Compound  Case  Functional  Remark  Result
acac* + NH<sub>3</sub>* → Hacac* + NH<sub>2</sub>* on Ru(10-15)  Hacac: acetylacetone (enol), acac: acetylacetonate  harmonic transition-state theory on rev-vdW-DF2  this method missed its lab check on barriers  200 °C forward rate constant per site at unit coverages, log10(k/s⁻¹) 3.7; 300 °C forward rate constant per site at unit coverages, log10(k/s⁻¹) 5.2; 400 °C forward rate constant per site at unit coverages, log10(k/s⁻¹) 6.2; log10 of the backward rate constant in site⁻¹ s⁻¹ at 300 °C and unit coverages 6.5
scission of surface-bound Al(CH<sub>3</sub>)<sub>2</sub>I into surface-bound Al(CH<sub>3</sub>)I and CH<sub>3</sub> on Mo(111)  -  harmonic transition-state theory on rev-vdW-DF2  this method missed its lab check on barriers  log10(k<sub>1</sub>/s⁻¹), forward step, T = 200 °C 7.6; log10(k<sub>1</sub>/s⁻¹), forward step, T = 300 °C 8.4; log10(k<sub>1</sub>/s⁻¹), forward step, T = 400 °C 9.0; log10 of the backward rate constant in site⁻¹ s⁻¹ at 300 °C and unit coverages 8.6; log10 of the reaction probability per gas-surface collision at 300 °C 0.0